First-principles data

At the r2SCAN level, fcc Au Σ9 (221)[11̄0] symmetrical tilt grain boundary with Tl impurity (substitutional at an Au site 4.0 Å from the GB plane, one solute per 0.77 nm²) (remark: this method missed its lab check) shows a segregation energy from a substitutional site in bulk Au (negative if bound) of -0.16 eV.